Calculated properties

Calculations on a (11-23)-oriented surface of BiLuO3 (R3c) with r²SCAN+rVV10 yield a γ_surf of 1.20 J m⁻². With r2SCAN meta-GGA, we obtain for a (10-11)-oriented surface of ScBi3S6 (R-3) a γ_surf of 0.35 J m⁻². With r2SCAN meta-GGA, we obtain for a (106)-oriented surface of W5Ta7 (P4/mmm) a γ_surf of 2.97 J m⁻². Calculations on a (117)-oriented surface of PdNb2 (Fmmm) with r2SCAN meta-GGA yield a γ_surf of 2.29 J m⁻². Calculations on a (211)-oriented surface of cubic Laves phase Zn2Mg with r2SCAN meta-GGA yield a γ_surf of 1.00 J m⁻². Calculations on the (11-20) surface of Nb2Ni3Ga (P63/mmc) with r2SCAN meta-GGA yield a γ_surf of 2.35 J m⁻². With r2SCAN meta-GGA, we obtain for the (001) surface of FePd7 (I4/mmm) a γ_surf of 1.70 J m⁻². With r2SCAN meta-GGA, we obtain for a (100)-oriented surface of AlY3O6 (Pnnm) a γ_surf of 1.63 J m⁻². Calculations on the (10-13) surface of SrAl12O19 (P63/mmc) with r²SCAN+rVV10 (remark: may be polar) yield a γ_surf of 2.59 J m⁻². With r²SCAN+rVV10, we obtain for a (103)-oriented surface of AlHg2CuTe4 (I-4) a γ_surf of 0.45 J m⁻². With r2SCAN meta-GGA, we obtain for a (332)-oriented surface of Ni2B (I4/mcm) (non-spin-polarized) a γ_surf of 2.54 J m⁻². Calculations on a (101)-oriented surface of ordered BaZr0.75Ti0.25O3 (P4/mmm) with r2SCAN meta-GGA yield a γ_surf of 1.19 J m⁻². With DFT (PBEsol), we obtain for a (110)-oriented surface of Al6Co (Cmcm) (non-spin-polarized) a γ_surf of 1.13 J m⁻². Calculations on a (0001)-oriented surface of Rh3CaGe7 (R-3c) with r²SCAN+rVV10 yield a γ_surf of 1.42 J m⁻². With r²SCAN+rVV10, we obtain for a (100)-oriented surface of Ag2Tl2GeTe4 (P2/c) (remark: perhaps lowered by a distortion) a γ_surf of 0.19 J m⁻². Calculations on a (001)-oriented surface of AlRhSc2 (P4/mmm) with r2SCAN meta-GGA yield a γ_surf of 1.53 J m⁻². Calculations on the (110) surface of Rb2HgSnSe4 (I-42m) with r2SCAN meta-GGA (remark: may be polar) yield a γ_surf of 0.69 J m⁻². Calculations on a (100)-oriented surface of ZnEr2Ge4 (Amm2) with r²SCAN+rVV10 yield a γ_surf of 0.90 J m⁻². Calculations on a (201)-oriented surface of Y5BS4 (C2/m) with r2SCAN meta-GGA yield a γ_surf of 1.01 J m⁻². Calculations on a (10-1)-oriented surface of CdAg2SiS4 (Pc) with r²SCAN+rVV10 yield a γ_surf of 0.55 J m⁻². Calculations on a (011)-oriented surface of MnP-type RhAs with r2SCAN meta-GGA yield a γ_surf of 0.78 J m⁻². With r2SCAN meta-GGA, we obtain for the (101) surface of ZnTaO3 (P-1) a γ_surf of 0.74 J m⁻². With r2SCAN meta-GGA, we obtain for a (021)-oriented surface of Ga3Mg5Ba (Cmcm) a γ_surf of 0.78 J m⁻². Calculations on a (102)-oriented surface of Ni4RbAs3 (P4/mmm) (non-spin-polarized) with DFT (PBEsol) yield a γ_surf of 0.56 J m⁻².